Calculated properties

At the AM05 level, TiMoCN [P-3m1] shows a calculated bandgap energy of 0.00 eV.